Simulation summary

With LAK on r2SCAN geometries, we obtain for an O atom (bonded to 1 In and 2 Ga; to 2 Ga without the defect; 2.81 Å from the defect) at an O vacancy holding one H (charge +1; as H on metal; the missing O was bonded to 1 In and 2 Ga; nearest metals Ga at 1.8 Å, Ga at 2.0 Å, In at 2.5 Å, In at 3.2 Å and Zn at 3.2 Å) in amorphous InGaZnO4 (cooled at 270 K/ps) (remark: such values missed their lab check; a learned potential made the glass; includes a lasting rearrangement of the glass) a ¹⁷O quadrupolar coupling constant C_Q of 5.00 MHz.